DFT results

PtGaGe in F-43m
functional: PET-OMAD-S (machine-learned potential)
Voigt–Reuss–Hill shear modulus: 17.63 GPa
modulus of elasticity (Hill average): 50.37 GPa
elastic tensor component C11: 136.7 GPa
elastic tensor component C12: 108.2 GPa
elastic tensor component C44: 20.34 GPa
ν (Hill average): 0.429